With r²SCAN, we obtain for tetragonal Pd3Sc2Ca (#123) a cell volume per atom of 19 Å^3/atom.